{"formula": "α-tin(II) oxide", "sg": "P4/nmm", "case": "Na_{Sn}–Y_{Sn} complex, in the q = 0 charge state", "xc": "r2SCAN", "remark": "such values missed their lab check, which had only other elements", "initial-state ΔE_B(Sn 3d) w.r.t. perfect crystal (avg. of 2 atoms at r = 3.2 Å from defect center, lower-valued of 2 site types at this r) [eV]": -0.24, "initial-state ΔE_B(Sn 3d) w.r.t. perfect crystal (avg. of 2 atoms at r = 3.2 Å from defect center, higher-valued of 2 site types at this r) [eV]": -0.17, "initial-state ΔBE(Sn 3d) vs. defect-free crystal (single atom at r = 4.1 Å from defect center) [eV]": -0.23, "initial-state ΔBE(Sn 3d) vs. defect-free crystal (single atom at r = 4.2 Å from defect center) [eV]": -0.08, "initial-state ΔBE(Sn 3d) vs. defect-free crystal (single atom at r = 4.8 Å from defect center) [eV]": 0.19, "initial-state ΔBE(Sn 3d) vs. defect-free crystal (single atom at r = 5.0 Å from defect center) [eV]": -0.22}